α-cristobalite SiO2(101) with single silanols (one OH per surface Si) at 4.9 per nm², reaction O-HfI3* + H2O → O-HfI2(OH)* + HI (co-reactant's ligand exchange; following O-H* + HfI4 → O-HfI3* + HI; the grafted Hf is bonded to one O and one OH of the surface), 1.63 nm² cell by RPBE//r2SCAN+rVV10 (remark: r2SCAN+rVV10 missed its lab check on barriers) => activation barrier (largest rise from a minimum to a saddle) 1.10 eV, transition-state energy (relative to the separated reactants) 0.32 eV, reverse barrier (largest rise from a minimum to a saddle) 0.29 eV